Neutral Va_{Ba} (9-fold site) in Ba₂MgP₂ [#36] (30-atom simulation cell) was studied in HLE17, where its net spin moment of the cell equals 1.996 μB and its largest spin moment on one atom equals 0.337 μB.
Within DFT-PBEsol, Ge_{Sb} in Cd₂CsRbSb₂ [#164] (1-in-8 replacement) (remark: doubtful) is found to have a net spin moment of the cell of 0.439 μB and a largest spin moment on one atom of 0.115 μB.